When Ag2PbBr4 (C2/m) is calculated with MACE-MPA-0 (machine-learned potential) (remark: without LO-TO splitting), the ω_max(Γ) is 152 1/cm.
We ran GGA-PBEsol on a (11-20) slab of BaMoSbO6 (P312, No. 149) (film 10.8 angstroms in thickness) and found that its ionization potential (IP) is 6.42 eV.
We ran rVV10 on a nanosheet of Zr2VTe6 (C2/m, No. 12) (2 layers thick) and found that its magnetization M is 0.18 Bohr magnetons per atom.
We ran r²SCAN on a Cu-for-Au substitution (Cu_{Au}) (5-fold site) in YAu2Al4Si (P4/nmm, No. 129) (sublattice concentration 1/8) and found that its unit cell dimension a is 5.922 Å, its c-axis lattice parameter is 8.315 Å, its mean distance between the dopant and its 5 nearest neighbours is 2.445 Å and its ΔV/V (per-atom volumes) is -1.074 %.
When BaFe2Se4 (I4/m, No. 87) is calculated with r²SCAN (remark: not the ground state; doubtful), the cell volume per atom is 23.3 Å3/atom.
We ran HSE on the neutral F self-interstitial (F_{i}) in CsRbTeF6 (P3, No. 143) (27-site supercell) and found that its largest host-atom relaxation distance is 1.815 Å.
When a (10-10) slab of Bi2AsTe (R-3m, No. 166) (film 5.2 angstroms in thickness) is calculated with r2SCAN+SOC, the work function is 4.21 eV.
When SrCaGe4O10 (P1) is calculated with GGA-PBEsol (remark: doubtful), the unit cell dimension a is 5.542 Å, the cell length b is 5.559 Å and the average distance between Ca and its 8 nearest neighbours is 2.504 Å.
We ran r²SCAN on a (110) slab of EuHg (Pm-3m, No. 221) (film 13.4 angstroms in thickness) and found that its magnetization M is 3.61 Bohr magnetons per atom.
We ran HSE on a neutral vanadium vacancy defect (Va_{V}) in CsVI3 (P63/mmc, No. 194) (30-site supercell) (remark: not the ground state) and found that its average outward displacement of the defect's nearest neighbors is 0.219 Å and its largest host-atom relaxation distance is 0.318 Å.
We ran HSE on a (110) slab of ScV4Ru5 (P4/mmm, No. 123) (film 6.4 angstroms in thickness) and found that its calculated bandgap is 0.00 eV.
We ran HSE on a (100) thin film of Rb3NiO2 (thickness ≈ 9 Å, Cs substituted for the outermost Rb) and found that its magnetization M is 0.17 Bohr magnetons per atom.
When a (001) slab of ZrTiSn (P4/nmm, No. 129) (film 7.7 angstroms in thickness) is calculated with HSE, the DOS near EF (about ±0.2 eV) is 0.486 states/eV per atom.
When Cu substituting for Ni in Ru3Ni (P-6m2) (1 in 9) is calculated with HSE (remark: doubtful: it includes the strain energy of another functional's geometry), the substitutional energy is -0.01 eV.
We ran r2SCAN+SOC on the (100) surface of BaRuIrGe2 (I-4m2) (17.1 Å film) and found that its work function is 3.76 eV.
We ran r²SCAN on the neutral Zn self-interstitial (Zn_{i}) in Zn6STe5 (Pm, No. 6) (24-site supercell) and found that its largest host-atom relaxation distance is 0.086 Å.
We ran r²SCAN on a Li-for-vanadium substitution (Li_{V}) in trirutile Ta2VO6 (sublattice concentration 1/4) (remark: not the ground state) and found that its net spin magnetic moment per cell is 8 Bohr magnetons and its max. atomic spin moment ms is 2.070 Bohr magnetons.
We ran LDA on a neutral C vacancy defect (Va_{C}) (site 1 of 2) in V8GaC4 (P-1, No. 2) (26 atoms per supercell, pure elements as reference) (remark: doubtful: it includes the strain energy of another functional's geometry) and found that its formation enthalpy is 2.79 eV.
When a (110) thin film of La3Ag2Zn (approximately 11 Å thick, {110} in cubic notation) is calculated with r²SCAN, the work function is 2.78 eV.
When a (110) slab of C11b Zr2Cu (film 11.3 angstroms in thickness) is calculated with r²SCAN, the E_surf is 1.84 J/m².
When a neutral Sc vacancy (next to 3 C) in Sc4Ga2CN (P-3m1) (32-atom cell, from the pure elements) is calculated with HSE (remark: doubtful: it includes the strain energy of another functional's geometry), the formation enthalpy is 6.32 eV.
When a (100) slab of Zr2AuGe2 (P4/mbm, No. 127) (film 3.4 angstroms in thickness) is calculated with rev-vdW-DF2, the calculated bandgap is 0.00 eV.
When a Zr-for-Ti substitution (Zr_{Ti}) in TiRhCo4 (F-43m, No. 216) (sublattice concentration 1/4) is calculated with PBEsol+DMFT, the largest long-lived d-shell local moment in the paramagnetic state is 0.684 Bohr magnetons and the largest unscreened (instantaneous) d-shell local moment is 1.607 Bohr magnetons.
When YBiNb2O8 (I-4, No. 82) is calculated with HSE06+BSE, the electron–hole binding energy of the lowest direct excitonic state is 0.412 eV, the first bright exciton energy EX is 4.074 eV and the BSE refractive index at 589 nm is 2.438.
When a (100) thin film of MnAl (ca. 8 Å thick, in the ordered crystal's own setting, outermost Al sites occupied by Sn) is calculated with r²SCAN (remark: doubtful), the work function is 4.34 eV.
We ran r²SCAN on a (10-10) slab of Ni5Al (P-62m, No. 189) (film 3.7 angstroms in thickness) and found that its DOS near EF (about ±0.2 eV) is 0.888 states/eV per atom, its spin polarisation near the Fermi level is -57.33 % and its max. atomic spin moment ms is 0.699 Bohr magnetons.
When a (11-20) slab of CsTlTe (P3m1, No. 156) (film 12.4 angstroms in thickness) is calculated with r²SCAN, the ionization potential (IP) is 3.79 eV.
We ran r²SCAN on RbCaVI6 (P312) and found that its E_form is -1.42 eV atom⁻¹.
We ran r2SCAN+SOC on a Pb-for-In substitution (Pb_{In}) in Zr5In (P-62m, No. 189) (sublattice concentration 1/6) and found that its DOS near EF (about ±0.4 eV) is 0.930 states/eV per atom.
We ran HSE12s on a (010) slab of Y6PtZn5 (Cmmm, No. 65) (film 22.3 angstroms in thickness) and found that its work function is 3.58 eV.
When a Mn-for-vanadium substitution (Mn_{V}) in CaVB4 (P6/mmm, No. 191) (sublattice concentration 1/4) is calculated with MACE-MPA-0 (machine-learned potential), the substitutional energy is 1.12 eV.
When RhNi3 (P63/mmc, No. 194) is calculated with r²SCAN, the magnetization M is 0.84 Bohr magnetons per atom.